Calculated properties

Crystal  Space group  Method  Result
CaO9P2Ti2  Pnma  r2SCAN+U  net magnetization 0.13 T
Mn2Se6Tl3Zr  C2/m  r2SCAN+rVV10  net magnetization 0.36 T; spin polarisation at the Fermi level 88 %
Cs2EuO12V4  P4/mmm  r2SCAN meta-GGA  net magnetization 0.24 T; spin polarisation at the Fermi level 98 %
CoHfScSi2  C2/m  r2SCAN meta-GGA  net magnetization 0.081 T; spin polarisation at the Fermi level 20 %
Ba4O12U3Y  C2/m  r2SCAN+U  net magnetization 0.17 T
Mn2SnTi  Fm-3m  r2SCAN meta-GGA  net magnetization 0.92 T; spin polarisation at the Fermi level -37 %
Al5HfMn2  I4/mmm  r2SCAN meta-GGA  net magnetization 0.54 T; spin polarisation at the Fermi level -28 %
Br4CaPu  C2/m  r2SCAN+rVV10  net magnetization 0.35 T; spin polarisation at the Fermi level 100 %